Simulation summary

a free-standing (100) film of 6 cation layers cut from body-centred tetragonal (P42/mnm) GaN, indexed on a 5.5 × 5.5 × 3.2 Å cell, 2×1 cell, with 2 H2O taken up on each face per 35 Å² cell by r²SCAN+rVV10 (remark: not checked against measurements) -> relative change in interlayer spacing from the bulk value for cation layers 1 and 2 (layer 1 at the surface, mean of the two faces) -0.5 %, relative change in interlayer spacing from the bulk value for cation layers 2 and 3 (layer 1 at the surface, mean of the two faces) -0.2 %, relative change in interlayer spacing from the bulk value for cation layers 3 and 4 (layer 1 at the surface, mean of the two faces) -0.2 %
gas-phase reaction LaCp2(NEtMe) → LaCp2 + NEtMe by a collision-limit estimate on CCSD(T)//PBE0-D3(BJ) (remark: not checked against measurements; a large T1 diagnostic) -> upper bound on log10(k∞/s⁻¹) at 200 °C -19.2, upper bound on log10(k∞/s⁻¹) at 300 °C -12.5, upper bound on log10(k∞/s⁻¹) at 400 °C -7.8
vacancy-compensated Ba-doped Pca2₁ ZrO$_{2}$, Ba on 3.12% of cation sites and vacancies on 1.56% of O sites, (001) thin film, -3% epitaxial strain, one Zr$_{31}$BaO$_{63}$ SQS supercell, lowest unconstrained path found for ferroelectric switching of 32 f.u. by r²SCAN+rVV10 -> volume per cation at the transition state 32.90 Å³, computed band gap (at the transition state) 4.1 eV
In-Ga-Zn oxide (amorphous, 5:1:3 metal atomic ratio), O atom (bonded to 1 In, 1 Ga and 1 Zn; to 2 In, 1 Ga and 1 Zn without the defect; 3.39 Å from the defect) at an O vacancy (charge +2; the missing O was bonded to 1 Ga and 2 Zn; nearest metals Zn at 2.4 Å, Ga at 2.5 Å, Zn at 2.7 Å, Zn at 3.0 Å and Zn at 3.4 Å) by r²SCAN (remark: such values missed their lab check; a learned potential made the glass; includes a lasting rearrangement of the glass) -> ¹⁷O quadrupole coupling C_Q (eQV_zz/h) 4.53 MHz, quadrupolar asymmetry 0.07
OH-terminated amorphous SiO$_{2}$ (4.1 OH nm⁻²), band of the rock of CH3 bonded to Si (the highest in wavenumber of 3 such; 2 modes per cell) at the reacting site after the step O-H* + SiMe3(NMe2) → O-SiMe2(NMe2)* + CH4, simulation cell of 1.5 nm² by rev-vdW-DF2 (remark: such values missed their lab check in r2SCAN+rVV10; one small patch, and a learned potential made the glass; the product may have lower forms) -> intensity-weighted average harmonic wavenumber 820 1/cm
tellurobismuthite (Bi$_{2}$Te$_{3}$), B substitutional on Te, Wyckoff site 6c, coordinated by 3 Bi and 2 Te at an average distance of 3.36 Å, chemical potentials set to those of the pure elements by r²SCAN+rVV10 with HSE06 band edges (remark: not checked against measurements) -> defect formation energy at mid-gap 3.96 eV, equilibrium charge state for a mid-gap Fermi level -1 e
RuCl2(CO)2 on I/Ru(0001) at an I precoverage of 4.9 atoms/nm², supercell area of 1.02 nm² by RPBE//rev-vdW-DF2 (remark: the same calculation in rev-vdW-DF2 missed its lab check on clean surfaces) -> formation energy relative to Ru(s), CH$_{4}$(g), H$_{2}$O(g), HCl(g) and H$_{2}$(g) 4.04 eV
a-WO$_{3}$ surface (4.1 OH nm⁻²) representing the native oxide of tungsten, reaction MoF6 → MoF5* + F*, 10 Pa gas pressure, 1.46 nm² cell by transition-state theory on optB88-vdW//r²SCAN+rVV10 (remark: r2SCAN+rVV10 missed its lab check on sticking probabilities; from a constrained structure, not a true saddle; one patch of a glass that a learned potential made; the product can fall back, so it assumes a further step that takes 1 s; with estimated vibrations) -> log10 of net reaction events per site per second at 150 °C, disregarding competing reactions -1.9, log10 of net reaction events per site per second at 250 °C, disregarding competing reactions -4.0, log10 of net reaction events per site per second at 350 °C, disregarding competing reactions -5.4, log10 of net reaction events per site per second at 450 °C, disregarding competing reactions -6.4
a shorted capacitor of polar (Pca21) Hf0.5Zr0.5O2 (001) between Ti-ended TiB2(0001) electrodes, 8 cation planes thick, ordered alloy, AlB2-type TiB2 strained to fit the film, abrupt single-domain model, polarization counted from cubic fluorite, planes counted from the interface that the polarization points away from by r²SCAN+rVV10 (remark: not checked against measurements) -> polar cation–anion off-centring along the film normal in cation layer 2 0.25 angstrom, polar cation–anion off-centring along the film normal in cation layer 3 0.26 angstrom, polar cation–anion off-centring along the film normal in cation layer 4 0.26 angstrom, polar cation–anion off-centring along the film normal in cation layer 5 0.26 angstrom, polar cation–anion off-centring along the film normal in cation layer 6 0.25 angstrom, polar cation–anion off-centring along the film normal in cation layer 7 0.22 angstrom
gas-phase dissociative electron attachment e⁻ + NiMe2 → NiMe + CH3⁻ by CCSD(T)//ωB97X-D3(BJ) (remark: not checked against measurements; a ground state's spin is unsure) -> thermodynamic threshold (T = 0 K) 1.77 eV
GeSc in Cmcm, (111)-oriented single crystal, current in the (111) plane at 90° to [1-10], completely diffuse boundary scattering at the surfaces by r²SCAN + a Boltzmann size-effect model (remark: not checked against measurements; its bulk resistivity comes from a calculation that missed its lab check) -> electrical resistivity at T = 295 K for a square cross-section interconnect line with 5 nm width 88.9 uOhm cm, electrical resistivity at T = 295 K for a square cross-section interconnect line with 10 nm width 61.8 uOhm cm, electrical resistivity at T = 295 K for a square cross-section interconnect line with 20 nm width 48.0 uOhm cm
gas-phase reaction MoO2Br2 + Si(NH2)4 → MoO(OSi(NH2)3)(NH2)Br2, second reactant: a molecular model of an amino group; surface modeled: silicon nitride by r²SCAN-D4//ωB97X-D3(BJ) (ωB97X-V for some structures) (remark: not checked against measurements; another of the model's groups binds in the highest saddle, which may lie too low) -> enthalpy of activation at 298 K (singlet pathway, from separated reactants) -15.4 kJ mol⁻¹
vacancy-compensated Pb-doped Pca2₁ ZrO$_{2}$, Pb on 3.12% of cation sites and vacancies on 1.56% of O sites, σ = 0, Zr$_{31}$PbO$_{63}$ SQS (one configuration), monodomain, direction 1 = longest axis, direction 3 = +P defined from the fluorite structure by GGA-PBEsol (remark: not checked against measurements) -> stiffness coefficient C44 78 GPa, stiffness coefficient C55 78 GPa, stiffness coefficient C66 109 GPa
reaction Si2H6* → 2 SiH3* on Si-terminated tetragonal MoSi2(112) precovered with 16.9 Si per nm², A = 1.24 nm² by harmonic transition-state theory on RPBE//rev-vdW-DF2 (remark: the surface itself rearranges; the layer rearranges into a lower form than its reference; the layer has a lower arrangement that the search missed; counts from the reactant's rearranged layer; the reactant is unbound in this method, so this means little) -> log10(k$_{f}$/s⁻¹) at 200 °C 2.3, log10(k$_{f}$/s⁻¹) at 300 °C 3.9, log10(k$_{f}$/s⁻¹) at 400 °C 5.1
HfO$_{2}$ (001) facet (monoclinic, aminated, bridging NH$_{2}$ density 3.8 nm⁻², bridging OH density 3.8 nm⁻²) after an areal HCl uptake of 7.6 nm⁻², cell area 1.05 nm² by r²SCAN+rVV10 (remark: a rebuilt layer, which a real surface needn't reach; the starting surface has a lower form) -> mean QTAIM (Bader) atomic charge of added Cl bonded to 1 Hf -0.74 e, average Cl–Hf bond length of added Cl bonded to 1 Hf 2.786 angstrom
surface decomposition of SiI$_{3}$N(CH$_{3}$)$_{2}$* to SiI$_{2}$N(CH$_{3}$)$_{2}$* + I* on the Si termination of TaSi$_{2}$(10-12) by harmonic transition-state theory on RPBE//rev-vdW-DF2 (remark: the reactant is unbound in this method, so this means little) -> log10(k$_{f}$/s⁻¹) at 200 °C 8.6, log10(k$_{f}$/s⁻¹) at 300 °C 9.2, log10(k$_{f}$/s⁻¹) at 400 °C 9.7